Simulation summary

Formula & System & Functional & Remark & Thermochemical threshold at 0 K [eV] \\
\hline
process CuHF(g) + e⁻ → CuH(g) + F⁺(g) + 2e⁻ & - & B2GP-PLYP-D3(BJ)//ωB97X-D3(BJ) & not checked against measurements & 20.20 \\
gas-phase dissociative electron attachment e⁻ + GaMe2Et → GaMeEt⁻ + CH3 & - & r2SCAN-D4//ωB97X-D3(BJ) & not checked against measurements & 2.04 \\
the gas-phase dissociative electron attachment e⁻ + Y(OH)3 → Y(OH)2⁻ + OH & - & PBE0-D3(BJ)//ωB97X-D3(BJ) & not checked against measurements & 4.44 \\
the gas-phase dissociative electron attachment e⁻ + Mo(SiMe3)F5 → Mo(SiMe3)F4⁻ + F & - & r2SCAN-D4//ωB97X-D3(BJ) & not checked against measurements; the neutral has a lower form & 1.29 \\
the gas-phase dissociative electron attachment e⁻ + FeCpCl(CO) → FeCl(CO)⁻ + Cp & - & r2SCAN-D4//ωB97X-D3(BJ) & not checked against measurements; a ground state's spin is unsure & 1.19 \\
gas-phase dissociative electron attachment e⁻ + As(NMe2)2 → As(NMe2) + NMe2⁻ & - & CCSD(T)//ωB97X-D3(BJ) & not checked against measurements; a ground state's spin is unsure & 1.87 \\
gas-phase dissociative ionization e⁻ + SnMe3(CF3) → SnMe2(CF3)⁺ + CH3 + 2 e⁻ & - & B2GP-PLYP-D3(BJ)//ωB97X-D3(BJ) & not checked against measurements & 10.08 \\
Ag⁻ formation from gaseous Ag(PH$_3$) by electron attachment with loss of neutral PH$_3$ & - & ωB97M-V//ωB97X-D3(BJ) & not checked against measurements & -0.92 \\
the gas-phase dissociative ionization e⁻ + C2H5Br → CH3CHBr⁺ + H + 2 e⁻ & parent molecule: bromoethane & ωB97M-V//ωB97X-D3(BJ) & - & 11.86 \\
the gas-phase dissociative ionization e⁻ + PH2(SH) → PH2⁺ + SH + 2 e⁻ & - & PBE0-D3(BJ)//ωB97X-D3(BJ) & not checked against measurements & 12.79 \\
the gas-phase dissociative electron attachment e⁻ + TaO2Cl → TaO2⁻ + Cl & - & CCSD(T)//ωB97X-D3(BJ) & not checked against measurements & 2.13 \\
the gas-phase dissociative electron attachment e⁻ + CoBr2 → CoBr⁻ + Br & - & r2SCAN-D4//ωB97X-D3(BJ) & not checked against measurements; a ground state's spin is unsure & 2.16 \\
the gas-phase ion-pair formation e⁻ + (CH2SiH3)2 → SiH3CHCH2SiH3⁺ + H⁻ + e⁻ & parent molecule: 1,4-disilabutane & PBE0-D3(BJ)//ωB97X-D3(BJ) & not checked against measurements & 10.33 \\
the gas-phase dissociative electron attachment e⁻ + Y(EtCp)3 → Y(EtCp)2⁻ + EtCp & - & ωB97M-V//ωB97X-D3(BJ) & not checked against measurements; spin-contaminated & 3.87 \\
gas-phase dissociative ionization e⁻ + 2-C5F8 → CF3CCCF2 + CF3⁺ + 2 e⁻ & parent molecule: octafluoro-2-pentyne & r2SCAN-D4//ωB97X-D3(BJ) & - & 12.24 \\
the gas-phase dissociative ionization e⁻ + PdOF → PdF + O⁺ + 2 e⁻ & - & ωB97M-V//ωB97X-D3(BJ) & not checked against measurements & 16.30 \\